Task: estimate the PET-OMAD-S (machine-learned potential) result for hexagonal Bi2Si3O9 in P63/m, No. 176.
Answer: atomic volume 13.7 Å³ per atom

Q: What does PET-MAD-S 1.6 (machine-learned potential) give for Ca3In2O6 in I4/mmm (at 6 GPa)?
A: The atomic volume is 13.8 Å³ per atom.

Q: What does r2SCAN+D3(BJ)-ATM give for monoclinic C2Br3N in P21/c, No. 14 (at 1.5 GPa)?
A: The atomic volume is 23.1 Å³ per atom.

Task: estimate the PET-OMat-S (machine-learned potential) result for tetragonal Mg4In3Ga in P4/mmm, No. 123.
Answer: atomic volume 22.5 Å³ per atom